{"formula": "FeGe2", "sg": "Fm-3m", "xc": "r²SCAN", "volume per atom [Å³/atom]": 16.1}
{"formula": "Ba4FeNbO8", "sg": "P21/c", "case": "(102) surface", "xc": "r2SCAN+U", "remark": "perhaps lowered by a distortion", "E_surf [J m⁻²]": 0.61}
{"formula": "orthorhombic CaNbO₃(100) surface", "xc": "r²SCAN", "E_vac − EF [eV]": 2.82}
{"formula": "Er₂MoO₅", "sg": "No. 84", "xc": "r²SCAN", "modulus of rigidity (G) [GPa]": 44, "E [GPa]": 122}